Computed values

Mg2HgTe3 [Cc], Al on Mg's site, site 4a at 0 0.08 0
functional: r2SCAN+rVV10 with HSE06 band edges
(+/-) defect level above the top of the valence band: 1.88 eV
(+/-) defect level below the bottom of the conduction band: 0.20 eV

Ca$_4$N$_2$S [Cmcm], (001) slab, top layer Ca, then N, from the bulk band edges
functional: HSE06
VBM depth below vacuum: 2.8 eV

α'-Sr2SiO4 [Pnma], (001) surface, ending in Sr over 2 O
functional: r2SCAN
outward shift δz of outer Sr atoms with respect to mid-slab: -0.18 Å

SnB4S7 [Pmn21], (210) surface, ending in S over BS and S
functional: r2SCAN
outward shift δz of outer S atoms with respect to mid-slab: 0.22 Å